Relaxed structures from a DFT study of Ta at the Σ19 (331)[1-10] symmetric tilt grain boundary in fcc Cu

They can include metastable forms and reference structures, such as a clean host or a free molecule. Learned potentials proposed many of the starting structures, and made any amorphous part.

A periodic cell (Cu223Ta), relaxed in r2SCAN with the first 40 atoms held:
224
Lattice="10.1135 0 0 5.0567 11.0209 0 0 0 23.4153" pbc="T T T"
Cu 6.321 10.588 0.041
Cu 8.849 10.588 0.041
Cu 11.377 10.588 0.041
Cu 13.906 10.588 0.041
Cu 3.793 7.366 0.924
Cu 6.321 7.366 0.924
Cu 8.849 7.366 0.924
Cu 11.377 7.366 0.924
Cu 2.528 1.456 1.102
Cu 5.057 1.456 1.102
Cu 7.585 1.456 1.102
Cu 10.113 1.456 1.102
Cu 3.793 3.481 1.735
Cu 6.321 3.481 1.735
Cu 8.849 3.481 1.735
Cu 11.377 3.481 1.735
Cu 5.057 9.271 1.764
Cu 7.585 9.271 1.764
Cu 10.113 9.271 1.764
Cu 12.641 9.271 1.764
Cu 2.528 3.761 21.651
Cu 5.057 3.761 21.651
Cu 7.585 3.761 21.651
Cu 10.113 3.761 21.651
Cu 6.321 8.992 21.681
Cu 8.849 8.992 21.681
Cu 11.377 8.992 21.681
Cu 13.906 8.992 21.681
Cu 5.057 6.966 22.313
Cu 7.585 6.966 22.313
Cu 10.113 6.966 22.313
Cu 12.641 6.966 22.313
Cu 1.264 1.856 22.492
Cu 3.793 1.856 22.492
Cu 6.321 1.856 22.492
Cu 8.849 1.856 22.492
Cu 3.793 5.078 23.374
Cu 6.321 5.078 23.374
Cu 8.849 5.078 23.374
Cu 11.377 5.078 23.374
Cu 5.056 5.627 2.309
Cu 7.583 5.627 2.308
Cu 10.112 5.63 2.302
Cu 12.642 5.627 2.309
Cu 1.262 0.125 2.718
Cu 3.79 0.126 2.714
Cu 6.32 0.126 2.715
Cu 8.849 0.124 2.719
Cu 3.793 7.699 3.337
Cu 6.316 7.699 3.337
Cu 8.845 7.694 3.335
Cu 11.377 7.693 3.335
Cu 2.527 2.146 3.481
Cu 5.055 2.148 3.479
Cu 7.584 2.145 3.481
Cu 10.112 2.143 3.485
Cu 3.791 4.234 4.109
Cu 6.319 4.233 4.109
Cu 8.851 4.233 4.103
Cu 11.373 4.234 4.104
Cu 5.054 9.69 4.288
Cu 7.582 9.686 4.287
Cu 10.11 9.682 4.268
Cu 12.639 9.686 4.287
Cu 7.579 6.243 4.903
Cu 10.111 6.241 4.899
Cu 12.644 6.244 4.904
Cu 5.055 6.25 4.912
Cu 3.788 0.675 5.139
Cu 6.321 0.675 5.139
Cu 1.264 0.676 5.155
Cu 8.844 0.676 5.155
Cu 2.519 2.742 5.843
Cu 5.053 2.727 5.843
Cu 7.59 2.743 5.843
Cu 8.844 8.244 5.839
Cu 11.378 8.244 5.84
Cu 10.111 2.731 5.855
Cu 3.79 8.256 5.853
Cu 6.318 8.255 5.852
Cu 3.797 4.781 6.545
Cu 6.31 4.781 6.544
Cu 8.846 4.793 6.539
Cu 11.375 4.792 6.539
Cu 7.584 10.249 6.806
Cu 10.11 10.237 6.768
Cu 12.636 10.249 6.808
Cu 5.053 10.252 6.796
Cu 5.054 6.813 7.41
Cu 7.568 6.794 7.388
Cu 10.111 6.804 7.388
Cu 12.654 6.795 7.39
Cu 1.254 1.241 7.605
Cu 8.853 1.242 7.605
Cu 3.774 1.256 7.575
Cu 6.334 1.257 7.575
Cu 2.518 3.328 8.221
Cu 5.054 3.314 8.229
Cu 7.589 3.329 8.221
Cu 10.11 3.332 8.22
Cu 6.308 8.801 8.377
Cu 8.82 8.759 8.364
Cu 11.399 8.759 8.365
Cu 13.913 8.802 8.378
Cu 3.795 5.338 8.959
Cu 6.312 5.339 8.959
Cu 8.844 5.352 8.951
Cu 11.376 5.352 8.951
Ta 10.11 10.825 9.413
Cu 5.053 10.871 9.417
Cu 7.531 10.872 9.441
Cu 12.689 10.872 9.444
Cu 5.052 7.209 9.924
Cu 7.561 7.2 9.912
Cu 10.108 7.203 9.911
Cu 12.656 7.199 9.912
Cu 1.246 2.034 9.996
Cu 3.762 2.042 10.005
Cu 6.344 2.043 10.006
Cu 8.858 2.035 9.996
Cu 2.513 4.09 10.607
Cu 5.052 4.067 10.613
Cu 7.593 4.091 10.608
Cu 10.11 4.082 10.603
Cu 6.303 9.096 10.817
Cu 13.91 9.095 10.818
Cu 8.814 9.035 10.854
Cu 11.4 9.033 10.854
Cu 3.786 5.953 11.681
Cu 6.315 5.952 11.681
Cu 8.845 5.968 11.684
Cu 11.37 5.968 11.682
Cu 1.256 0.412 11.755
Cu 3.779 0.406 11.762
Cu 6.332 0.405 11.762
Cu 8.857 0.412 11.755
Cu 3.785 3.666 12.635
Cu 6.329 3.666 12.635
Cu 8.851 3.664 12.632
Cu 11.377 3.665 12.631
Cu 5.055 9.565 12.834
Cu 7.568 9.573 12.839
Cu 10.11 9.572 12.825
Cu 12.653 9.573 12.839
Cu 2.522 1.755 13.478
Cu 5.057 1.755 13.468
Cu 7.59 1.755 13.478
Cu 10.113 1.754 13.467
Cu 3.788 7.543 13.455
Cu 6.322 7.543 13.455
Cu 8.845 7.55 13.461
Cu 11.379 7.549 13.46
Cu 2.524 5.394 14.036
Cu 5.056 5.394 14.022
Cu 7.587 5.393 14.036
Cu 10.112 5.395 14.026
Cu 6.319 10.903 14.439
Cu 8.848 10.901 14.439
Cu 11.378 10.901 14.439
Cu 13.907 10.903 14.439
Cu 3.793 3.321 15.047
Cu 6.319 3.321 15.048
Cu 8.852 3.323 15.05
Cu 11.374 3.323 15.049
Cu 5.057 8.87 15.207
Cu 7.587 8.873 15.207
Cu 10.114 8.874 15.202
Cu 12.64 8.873 15.207
Cu 3.792 6.778 15.83
Cu 6.322 6.777 15.83
Cu 8.85 6.779 15.834
Cu 11.376 6.779 15.834
Cu 2.527 1.333 16.002
Cu 5.056 1.331 16
Cu 7.584 1.333 16.002
Cu 10.112 1.333 16
Cu 2.528 4.76 16.628
Cu 5.056 4.763 16.628
Cu 7.585 4.76 16.629
Cu 10.113 4.765 16.632
Cu 6.321 10.335 16.863
Cu 8.848 10.335 16.867
Cu 11.377 10.335 16.867
Cu 13.904 10.335 16.863
Cu 3.792 2.76 17.566
Cu 6.319 2.76 17.566
Cu 8.849 2.76 17.567
Cu 11.376 2.76 17.567
Cu 5.056 8.269 17.571
Cu 7.585 8.268 17.568
Cu 10.112 8.271 17.569
Cu 12.64 8.269 17.567
Cu 3.791 6.205 18.271
Cu 6.32 6.205 18.271
Cu 8.848 6.205 18.273
Cu 11.378 6.205 18.272
Cu 2.527 0.755 18.503
Cu 5.056 0.755 18.505
Cu 7.585 0.755 18.504
Cu 10.112 0.754 18.505
Cu 2.527 4.189 19.133
Cu 5.056 4.189 19.134
Cu 7.585 4.189 19.134
Cu 10.113 4.188 19.133
Cu 6.32 9.759 19.304
Cu 8.848 9.76 19.306
Cu 11.376 9.76 19.306
Cu 13.905 9.759 19.303
Cu 5.056 7.666 19.936
Cu 7.584 7.668 19.934
Cu 10.112 7.667 19.933
Cu 12.64 7.669 19.933
Cu 1.264 2.194 20.079
Cu 3.791 2.195 20.079
Cu 6.321 2.195 20.079
Cu 8.848 2.195 20.079
Cu 3.79 5.642 20.701
Cu 6.321 5.642 20.7
Cu 8.849 5.641 20.701
Cu 11.376 5.642 20.7
Cu 2.528 0.122 21.105
Cu 5.056 0.121 21.107
Cu 7.585 0.122 21.104
Cu 10.113 0.121 21.107

A periodic cell (Cu223Ta), relaxed in r2SCAN with the first 40 atoms held:
224
Lattice="10.1135 0 0 5.0567 11.0209 0 0 0 23.4153" pbc="T T T"
Cu 6.321 10.588 0.041
Cu 8.849 10.588 0.041
Cu 11.377 10.588 0.041
Cu 13.906 10.588 0.041
Cu 3.793 7.366 0.924
Cu 6.321 7.366 0.924
Cu 8.849 7.366 0.924
Cu 11.377 7.366 0.924
Cu 2.528 1.456 1.102
Cu 5.057 1.456 1.102
Cu 7.585 1.456 1.102
Cu 10.113 1.456 1.102
Cu 3.793 3.481 1.735
Cu 6.321 3.481 1.735
Cu 8.849 3.481 1.735
Cu 11.377 3.481 1.735
Cu 5.057 9.271 1.764
Cu 7.585 9.271 1.764
Cu 10.113 9.271 1.764
Cu 12.641 9.271 1.764
Cu 2.528 3.761 21.651
Cu 5.057 3.761 21.651
Cu 7.585 3.761 21.651
Cu 10.113 3.761 21.651
Cu 6.321 8.992 21.681
Cu 8.849 8.992 21.681
Cu 11.377 8.992 21.681
Cu 13.906 8.992 21.681
Cu 5.057 6.966 22.313
Cu 7.585 6.966 22.313
Cu 10.113 6.966 22.313
Cu 12.641 6.966 22.313
Cu 1.264 1.856 22.492
Cu 3.793 1.856 22.492
Cu 6.321 1.856 22.492
Cu 8.849 1.856 22.492
Cu 3.793 5.078 23.374
Cu 6.321 5.078 23.374
Cu 8.849 5.078 23.374
Cu 11.377 5.078 23.374
Cu 5.057 5.627 2.311
Cu 7.584 5.627 2.311
Cu 10.113 5.628 2.308
Cu 12.642 5.627 2.307
Cu 1.262 0.127 2.712
Cu 3.791 0.129 2.711
Cu 6.319 0.128 2.709
Cu 8.848 0.128 2.712
Cu 3.792 7.691 3.335
Cu 6.319 7.693 3.336
Cu 8.845 7.692 3.336
Cu 11.375 7.693 3.334
Cu 2.529 2.151 3.479
Cu 5.056 2.152 3.479
Cu 7.583 2.152 3.48
Cu 10.11 2.151 3.479
Cu 3.792 4.236 4.114
Cu 6.32 4.239 4.116
Cu 8.848 4.236 4.114
Cu 11.377 4.234 4.103
Cu 5.055 9.688 4.275
Cu 7.583 9.688 4.275
Cu 10.111 9.688 4.271
Cu 12.641 9.688 4.271
Cu 5.057 6.247 4.918
Cu 7.584 6.247 4.917
Cu 10.113 6.244 4.905
Cu 12.641 6.244 4.905
Cu 1.264 0.692 5.13
Cu 3.793 0.685 5.138
Cu 6.32 0.682 5.132
Cu 8.847 0.685 5.138
Cu 2.527 2.74 5.849
Cu 5.059 2.739 5.849
Cu 7.581 2.739 5.85
Cu 10.113 2.74 5.849
Cu 3.794 8.253 5.838
Cu 6.32 8.252 5.845
Cu 8.847 8.253 5.838
Cu 11.377 8.255 5.835
Cu 11.376 4.792 6.542
Cu 3.794 4.794 6.557
Cu 6.32 4.8 6.566
Cu 8.845 4.793 6.557
Cu 5.063 10.266 6.759
Cu 7.578 10.266 6.761
Cu 10.112 10.258 6.769
Cu 12.642 10.258 6.768
Cu 5.056 6.817 7.415
Cu 7.586 6.817 7.415
Cu 10.109 6.809 7.382
Cu 12.647 6.809 7.382
Cu 1.264 1.24 7.588
Cu 3.791 1.24 7.583
Cu 6.32 1.234 7.58
Cu 8.849 1.24 7.582
Cu 2.528 3.325 8.219
Cu 5.058 3.32 8.221
Cu 7.583 3.32 8.221
Cu 10.114 3.325 8.219
Cu 6.321 8.834 8.349
Cu 8.834 8.839 8.332
Cu 11.379 8.818 8.336
Cu 13.924 8.84 8.331
Cu 3.804 5.34 8.984
Cu 6.322 5.346 8.997
Cu 8.839 5.34 8.982
Cu 11.378 5.354 8.965
Cu 5.054 10.876 9.395
Cu 7.588 10.875 9.395
Cu 10.118 10.853 9.392
Cu 12.637 10.855 9.391
Cu 10.075 7.258 9.835
Cu 12.681 7.259 9.836
Cu 5.074 7.261 9.899
Cu 7.567 7.261 9.898
Cu 1.264 1.993 9.966
Cu 3.795 1.981 9.959
Cu 6.32 1.968 9.958
Cu 8.846 1.982 9.958
Cu 2.527 4.021 10.606
Cu 5.065 3.984 10.607
Cu 7.577 3.983 10.607
Cu 10.112 4.022 10.607
Cu 8.849 9.129 10.78
Cu 11.375 9.073 10.795
Cu 13.9 9.131 10.779
Cu 6.318 9.153 10.781
Cu 3.857 5.933 11.602
Cu 6.322 5.924 11.631
Cu 8.787 5.935 11.6
Cu 3.794 0.395 11.749
Cu 6.321 0.376 11.738
Cu 8.848 0.397 11.75
Ta 11.38 6.096 11.736
Cu 1.265 0.412 11.76
Cu 11.379 3.655 12.65
Cu 3.783 3.695 12.655
Cu 6.322 3.683 12.653
Cu 8.861 3.695 12.656
Cu 5.052 9.531 12.809
Cu 7.586 9.532 12.809
Cu 10.114 9.527 12.819
Cu 12.639 9.527 12.819
Cu 5.057 1.754 13.442
Cu 7.585 1.754 13.443
Cu 3.755 7.498 13.428
Cu 6.318 7.514 13.428
Cu 8.881 7.499 13.426
Cu 2.536 1.747 13.461
Cu 10.107 1.746 13.462
Cu 11.375 7.601 13.681
Cu 5.058 5.394 14.044
Cu 7.584 5.394 14.043
Cu 2.523 5.383 14.098
Cu 10.118 5.383 14.097
Cu 6.321 10.891 14.409
Cu 8.85 10.889 14.41
Cu 11.378 10.89 14.415
Cu 13.905 10.889 14.41
Cu 6.321 3.31 15.048
Cu 3.798 3.307 15.058
Cu 8.844 3.305 15.058
Cu 11.377 3.305 15.058
Cu 5.06 8.86 15.18
Cu 7.583 8.86 15.179
Cu 10.083 8.904 15.255
Cu 12.672 8.903 15.255
Cu 3.794 6.787 15.844
Cu 6.321 6.78 15.824
Cu 8.849 6.786 15.841
Cu 11.378 6.786 15.94
Cu 2.528 1.32 15.986
Cu 5.058 1.319 15.984
Cu 7.583 1.318 15.986
Cu 10.113 1.319 15.987
Cu 5.055 4.761 16.625
Cu 7.588 4.762 16.624
Cu 2.533 4.749 16.654
Cu 10.108 4.748 16.653
Cu 6.321 10.328 16.846
Cu 8.834 10.345 16.866
Cu 11.377 10.339 16.872
Cu 13.919 10.344 16.866
Cu 1.263 2.746 17.564
Cu 3.794 2.746 17.566
Cu 8.846 2.745 17.566
Cu 6.321 2.754 17.556
Cu 5.057 8.271 17.561
Cu 7.584 8.271 17.56
Cu 10.109 8.28 17.599
Cu 12.645 8.278 17.599
Cu 3.792 6.204 18.277
Cu 6.321 6.205 18.267
Cu 8.85 6.205 18.276
Cu 11.377 6.194 18.311
Cu 2.523 0.752 18.503
Cu 5.056 0.752 18.502
Cu 7.583 0.752 18.502
Cu 10.117 0.751 18.503
Cu 2.529 4.175 19.142
Cu 5.056 4.185 19.129
Cu 7.585 4.185 19.128
Cu 10.112 4.175 19.143
Cu 6.32 9.758 19.299
Cu 8.846 9.762 19.307
Cu 11.377 9.765 19.316
Cu 13.907 9.761 19.307
Cu 5.055 7.668 19.931
Cu 7.583 7.668 19.931
Cu 10.112 7.668 19.946
Cu 12.641 7.667 19.946
Cu 1.263 2.189 20.082
Cu 3.793 2.188 20.079
Cu 6.321 2.193 20.077
Cu 8.847 2.187 20.079
Cu 3.792 5.639 20.7
Cu 6.32 5.641 20.698
Cu 8.848 5.64 20.699
Cu 11.377 5.637 20.713
Cu 2.528 0.12 21.107
Cu 5.056 0.122 21.11
Cu 7.586 0.122 21.109
Cu 10.114 0.119 21.107

A periodic cell (Cu223Ta), relaxed in r2SCAN with the first 40 atoms held:
224
Lattice="10.1135 0 0 5.0567 11.0209 0 0 0 23.4153" pbc="T T T"
Cu 6.321 10.588 0.041
Cu 8.849 10.588 0.041
Cu 11.377 10.588 0.041
Cu 13.906 10.588 0.041
Cu 3.793 7.366 0.924
Cu 6.321 7.366 0.924
Cu 8.849 7.366 0.924
Cu 11.377 7.366 0.924
Cu 2.528 1.456 1.102
Cu 5.057 1.456 1.102
Cu 7.585 1.456 1.102
Cu 10.113 1.456 1.102
Cu 3.793 3.481 1.735
Cu 6.321 3.481 1.735
Cu 8.849 3.481 1.735
Cu 11.377 3.481 1.735
Cu 5.057 9.271 1.764
Cu 7.585 9.271 1.764
Cu 10.113 9.271 1.764
Cu 12.641 9.271 1.764
Cu 2.528 3.761 21.651
Cu 5.057 3.761 21.651
Cu 7.585 3.761 21.651
Cu 10.113 3.761 21.651
Cu 6.321 8.992 21.681
Cu 8.849 8.992 21.681
Cu 11.377 8.992 21.681
Cu 13.906 8.992 21.681
Cu 5.057 6.966 22.313
Cu 7.585 6.966 22.313
Cu 10.113 6.966 22.313
Cu 12.641 6.966 22.313
Cu 1.264 1.856 22.492
Cu 3.793 1.856 22.492
Cu 6.321 1.856 22.492
Cu 8.849 1.856 22.492
Cu 3.793 5.078 23.374
Cu 6.321 5.078 23.374
Cu 8.849 5.078 23.374
Cu 11.377 5.078 23.374
Cu 5.056 5.629 2.309
Cu 7.585 5.629 2.309
Cu 10.112 5.628 2.308
Cu 12.642 5.628 2.308
Cu 1.263 0.13 2.712
Cu 3.79 0.13 2.716
Cu 6.32 0.131 2.715
Cu 8.849 0.13 2.715
Cu 3.79 7.704 3.335
Cu 6.32 7.708 3.331
Cu 8.849 7.704 3.335
Cu 11.376 7.7 3.333
Cu 2.527 2.149 3.493
Cu 5.055 2.149 3.484
Cu 7.584 2.149 3.483
Cu 10.113 2.15 3.492
Cu 3.79 4.236 4.11
Cu 6.321 4.235 4.109
Cu 8.851 4.237 4.109
Cu 11.377 4.236 4.113
Cu 5.056 9.7 4.28
Cu 7.583 9.7 4.28
Cu 10.114 9.698 4.277
Cu 12.639 9.698 4.277
Cu 5.058 6.257 4.896
Cu 7.583 6.258 4.897
Cu 10.113 6.256 4.905
Cu 12.64 6.255 4.904
Cu 1.263 0.686 5.157
Cu 3.791 0.682 5.155
Cu 6.32 0.686 5.152
Cu 8.849 0.682 5.154
Cu 6.321 8.266 5.837
Cu 8.85 8.27 5.838
Cu 11.377 8.269 5.84
Cu 13.905 8.27 5.838
Cu 2.526 2.735 5.87
Cu 5.052 2.739 5.852
Cu 7.587 2.739 5.851
Cu 10.113 2.735 5.869
Cu 3.792 4.805 6.533
Cu 6.319 4.807 6.533
Cu 8.848 4.806 6.533
Cu 11.376 4.794 6.542
Cu 5.058 10.261 6.793
Cu 7.581 10.261 6.794
Cu 10.112 10.262 6.792
Cu 12.64 10.261 6.791
Cu 5.059 6.836 7.384
Cu 7.583 6.835 7.384
Cu 10.116 6.828 7.388
Cu 12.639 6.828 7.388
Cu 3.789 1.244 7.608
Cu 6.32 1.25 7.605
Cu 8.85 1.244 7.607
Cu 1.262 1.245 7.66
Cu 5.063 3.345 8.208
Cu 7.577 3.345 8.206
Cu 2.527 3.332 8.252
Cu 10.114 3.332 8.251
Cu 6.321 8.817 8.37
Cu 8.858 8.807 8.357
Cu 11.378 8.813 8.367
Cu 13.897 8.806 8.357
Cu 3.804 5.374 8.928
Cu 6.32 5.372 8.938
Cu 8.837 5.373 8.928
Cu 11.377 5.375 8.938
Cu 5.045 10.851 9.42
Cu 7.593 10.851 9.418
Cu 10.118 10.88 9.409
Cu 12.634 10.88 9.41
Cu 5.048 7.224 9.9
Cu 7.589 7.224 9.899
Cu 10.11 7.22 9.918
Cu 12.642 7.22 9.919
Cu 6.321 2.036 9.985
Cu 3.844 2.053 9.982
Cu 8.799 2.053 9.978
Ta 1.266 2.016 10.275
Cu 5.066 4.103 10.593
Cu 7.572 4.101 10.591
Cu 2.567 4.193 10.611
Cu 10.073 4.19 10.61
Cu 6.315 9.059 10.815
Cu 8.85 9.11 10.787
Cu 11.371 9.115 10.789
Cu 13.892 9.112 10.786
Cu 3.746 0.397 11.718
Cu 6.319 0.4 11.733
Cu 8.892 0.398 11.72
Cu 3.825 6.011 11.702
Cu 6.32 5.973 11.665
Cu 8.813 6.009 11.699
Cu 11.374 6.018 11.705
Cu 1.264 0.198 11.916
Cu 3.797 3.674 12.621
Cu 6.322 3.667 12.622
Cu 8.846 3.673 12.619
Cu 11.378 3.699 12.601
Cu 5.016 9.442 12.845
Cu 7.62 9.44 12.846
Cu 10.112 9.547 12.812
Cu 12.636 9.547 12.812
Cu 5.051 1.742 13.434
Cu 7.591 1.742 13.434
Cu 2.51 1.757 13.418
Cu 10.129 1.757 13.419
Cu 3.754 7.506 13.527
Cu 6.317 7.489 13.499
Cu 8.881 7.504 13.524
Cu 11.375 7.542 13.505
Cu 5.05 5.369 14.046
Cu 7.589 5.369 14.045
Cu 2.523 5.375 14.053
Cu 10.117 5.375 14.053
Cu 6.32 10.854 14.424
Cu 8.838 10.892 14.405
Cu 11.377 10.895 14.408
Cu 13.914 10.892 14.404
Cu 3.79 3.3 15.034
Cu 6.32 3.3 15.033
Cu 8.85 3.3 15.033
Cu 11.378 3.316 15.027
Cu 5.054 8.855 15.228
Cu 7.587 8.855 15.228
Cu 10.114 8.883 15.216
Cu 12.639 8.883 15.217
Cu 3.792 6.77 15.868
Cu 6.32 6.76 15.856
Cu 8.848 6.771 15.866
Cu 11.376 6.776 15.854
Cu 2.522 1.321 15.968
Cu 5.052 1.318 15.975
Cu 7.588 1.318 15.975
Cu 10.117 1.322 15.968
Cu 2.529 4.745 16.631
Cu 5.056 4.739 16.63
Cu 7.585 4.74 16.629
Cu 10.111 4.745 16.629
Cu 6.32 10.333 16.863
Cu 8.846 10.336 16.858
Cu 11.376 10.339 16.859
Cu 13.907 10.336 16.858
Cu 1.263 2.746 17.552
Cu 3.79 2.74 17.557
Cu 6.321 2.74 17.552
Cu 8.85 2.74 17.557
Cu 5.058 8.269 17.585
Cu 7.582 8.268 17.585
Cu 10.113 8.271 17.576
Cu 12.64 8.271 17.577
Cu 3.793 6.195 18.28
Cu 6.32 6.193 18.279
Cu 8.848 6.195 18.279
Cu 11.377 6.196 18.275
Cu 5.054 0.75 18.497
Cu 7.585 0.75 18.499
Cu 2.526 0.75 18.495
Cu 10.113 0.75 18.497
Cu 2.528 4.176 19.13
Cu 5.057 4.173 19.13
Cu 7.584 4.174 19.13
Cu 10.113 4.176 19.13
Cu 6.319 9.76 19.309
Cu 8.848 9.759 19.305
Cu 11.377 9.76 19.304
Cu 13.905 9.758 19.305
Cu 5.055 7.664 19.939
Cu 7.584 7.665 19.939
Cu 10.113 7.665 19.936
Cu 12.64 7.665 19.937
Cu 1.263 2.189 20.076
Cu 3.791 2.186 20.078
Cu 6.32 2.187 20.076
Cu 8.849 2.187 20.079
Cu 3.792 5.636 20.701
Cu 6.32 5.636 20.7
Cu 8.848 5.637 20.7
Cu 11.377 5.638 20.699
Cu 2.528 0.121 21.103
Cu 5.056 0.12 21.105
Cu 7.585 0.119 21.107
Cu 10.113 0.12 21.105

A periodic cell (Cu223Ta), relaxed in r2SCAN with the first 40 atoms held:
224
Lattice="10.1135 0 0 5.0567 11.0209 0 0 0 23.4153" pbc="T T T"
Cu 6.321 10.588 0.041
Cu 8.849 10.588 0.041
Cu 11.377 10.588 0.041
Cu 13.906 10.588 0.041
Cu 3.793 7.366 0.924
Cu 6.321 7.366 0.924
Cu 8.849 7.366 0.924
Cu 11.377 7.366 0.924
Cu 2.528 1.456 1.102
Cu 5.057 1.456 1.102
Cu 7.585 1.456 1.102
Cu 10.113 1.456 1.102
Cu 3.793 3.481 1.735
Cu 6.321 3.481 1.735
Cu 8.849 3.481 1.735
Cu 11.377 3.481 1.735
Cu 5.057 9.271 1.764
Cu 7.585 9.271 1.764
Cu 10.113 9.271 1.764
Cu 12.641 9.271 1.764
Cu 2.528 3.761 21.651
Cu 5.057 3.761 21.651
Cu 7.585 3.761 21.651
Cu 10.113 3.761 21.651
Cu 6.321 8.992 21.681
Cu 8.849 8.992 21.681
Cu 11.377 8.992 21.681
Cu 13.906 8.992 21.681
Cu 5.057 6.966 22.313
Cu 7.585 6.966 22.313
Cu 10.113 6.966 22.313
Cu 12.641 6.966 22.313
Cu 1.264 1.856 22.492
Cu 3.793 1.856 22.492
Cu 6.321 1.856 22.492
Cu 8.849 1.856 22.492
Cu 3.793 5.078 23.374
Cu 6.321 5.078 23.374
Cu 8.849 5.078 23.374
Cu 11.377 5.078 23.374
Cu 5.058 5.629 2.313
Cu 7.582 5.629 2.312
Cu 10.113 5.626 2.308
Cu 12.641 5.626 2.31
Cu 1.263 0.128 2.714
Cu 3.791 0.128 2.711
Cu 6.32 0.131 2.712
Cu 8.848 0.128 2.711
Cu 3.792 7.695 3.34
Cu 6.318 7.699 3.343
Cu 8.844 7.695 3.339
Cu 11.375 7.695 3.325
Cu 2.522 2.156 3.476
Cu 5.054 2.153 3.484
Cu 7.583 2.152 3.484
Cu 10.117 2.156 3.475
Cu 3.793 4.236 4.112
Cu 6.319 4.237 4.12
Cu 8.845 4.235 4.112
Cu 11.376 4.234 4.112
Cu 5.053 9.693 4.282
Cu 7.582 9.693 4.282
Cu 10.106 9.69 4.268
Cu 12.644 9.689 4.269
Cu 10.109 6.244 4.901
Cu 12.642 6.244 4.903
Cu 5.055 6.251 4.919
Cu 7.582 6.25 4.918
Cu 1.261 0.691 5.144
Cu 3.775 0.703 5.128
Cu 6.318 0.676 5.138
Cu 8.862 0.704 5.128
Cu 8.843 8.257 5.849
Cu 11.374 8.251 5.822
Cu 2.527 2.743 5.854
Cu 5.063 2.723 5.862
Cu 7.573 2.723 5.861
Cu 10.109 2.744 5.854
Cu 3.793 8.258 5.852
Cu 6.319 8.259 5.853
Cu 3.806 4.783 6.547
Cu 8.83 4.782 6.545
Cu 11.375 4.795 6.545
Cu 6.318 4.794 6.562
Cu 10.076 10.285 6.748
Cu 12.673 10.286 6.748
Cu 5.066 10.271 6.783
Cu 7.568 10.272 6.782
Cu 5.065 6.817 7.417
Cu 7.571 6.815 7.417
Cu 10.085 6.792 7.392
Cu 12.663 6.793 7.394
Cu 6.318 1.221 7.624
Cu 1.261 1.261 7.599
Cu 3.783 1.252 7.605
Cu 8.853 1.253 7.605
Cu 2.528 3.344 8.225
Cu 5.059 3.325 8.231
Cu 7.578 3.325 8.231
Cu 10.108 3.344 8.226
Cu 6.319 8.819 8.37
Cu 8.794 8.818 8.366
Ta 11.374 8.829 8.43
Cu 13.956 8.82 8.37
Cu 3.806 5.356 8.973
Cu 6.318 5.357 8.985
Cu 8.83 5.356 8.973
Cu 11.374 5.372 8.964
Cu 5.06 10.904 9.413
Cu 7.576 10.902 9.413
Cu 10.099 10.918 9.465
Cu 12.653 10.917 9.465
Cu 1.261 2.043 9.986
Cu 3.772 2.046 9.998
Cu 6.316 2.028 10.014
Cu 8.861 2.046 10
Cu 5.063 7.235 9.956
Cu 7.572 7.236 9.955
Cu 10.073 7.182 9.99
Cu 12.674 7.182 9.99
Cu 2.52 4.088 10.61
Cu 5.052 4.054 10.61
Cu 7.582 4.055 10.61
Cu 10.115 4.087 10.611
Cu 8.859 9.145 10.795
Cu 13.885 9.144 10.797
Cu 6.315 9.155 10.784
Cu 11.374 9.022 10.959
Cu 3.819 5.912 11.719
Cu 6.315 5.928 11.679
Cu 8.812 5.912 11.72
Cu 11.373 5.951 11.721
Cu 1.268 0.427 11.753
Cu 3.783 0.43 11.759
Cu 6.324 0.382 11.758
Cu 8.866 0.429 11.761
Cu 3.791 3.625 12.631
Cu 6.323 3.635 12.635
Cu 8.855 3.625 12.632
Cu 11.38 3.642 12.629
Cu 5.063 9.559 12.816
Cu 7.578 9.559 12.815
Cu 10.079 9.584 12.866
Cu 12.675 9.584 12.867
Cu 6.322 7.529 13.448
Cu 2.524 1.742 13.488
Cu 5.06 1.727 13.476
Cu 7.586 1.727 13.476
Cu 10.123 1.742 13.487
Cu 3.793 7.535 13.46
Cu 8.85 7.535 13.459
Cu 11.378 7.565 13.468
Cu 2.528 5.386 14.028
Cu 5.06 5.372 14.034
Cu 7.583 5.371 14.035
Cu 10.115 5.385 14.029
Cu 6.322 10.883 14.441
Cu 8.834 10.893 14.454
Cu 11.378 10.886 14.453
Cu 13.924 10.893 14.454
Cu 3.795 3.311 15.048
Cu 8.849 3.31 15.049
Cu 6.322 3.302 15.055
Cu 11.379 3.321 15.054
Cu 5.062 8.857 15.201
Cu 7.584 8.857 15.2
Cu 10.111 8.862 15.221
Cu 12.649 8.862 15.222
Cu 3.795 6.767 15.833
Cu 6.322 6.766 15.827
Cu 8.849 6.766 15.833
Cu 11.379 6.77 15.837
Cu 2.526 1.328 16.007
Cu 5.054 1.321 16.007
Cu 7.588 1.32 16.007
Cu 10.117 1.328 16.008
Cu 2.532 4.755 16.631
Cu 5.059 4.752 16.629
Cu 7.585 4.751 16.63
Cu 10.112 4.755 16.631
Cu 6.322 10.326 16.865
Cu 8.847 10.325 16.871
Cu 11.378 10.326 16.873
Cu 13.91 10.325 16.87
Cu 6.321 2.749 17.571
Cu 1.265 2.756 17.572
Cu 3.794 2.755 17.569
Cu 8.849 2.755 17.57
Cu 5.059 8.26 17.567
Cu 7.583 8.26 17.567
Cu 10.113 8.26 17.576
Cu 12.643 8.26 17.576
Cu 3.795 6.2 18.275
Cu 6.321 6.198 18.268
Cu 8.847 6.198 18.274
Cu 11.377 6.196 18.275
Cu 5.056 0.749 18.509
Cu 7.586 0.748 18.509
Cu 10.113 0.75 18.506
Cu 2.529 0.75 18.506
Cu 2.529 4.185 19.136
Cu 5.058 4.184 19.135
Cu 7.584 4.184 19.136
Cu 10.113 4.184 19.136
Cu 6.322 9.756 19.305
Cu 8.849 9.754 19.306
Cu 11.378 9.754 19.307
Cu 13.907 9.754 19.306
Cu 5.057 7.665 19.934
Cu 7.582 7.665 19.934
Cu 10.112 7.663 19.937
Cu 12.64 7.663 19.937
Cu 1.264 2.191 20.081
Cu 3.792 2.192 20.08
Cu 6.321 2.191 20.081
Cu 8.849 2.191 20.081
Cu 3.792 5.639 20.702
Cu 6.32 5.641 20.698
Cu 8.848 5.639 20.702
Cu 11.377 5.639 20.703
Cu 2.529 0.12 21.107
Cu 5.056 0.119 21.107
Cu 7.586 0.12 21.106
Cu 10.113 0.121 21.105
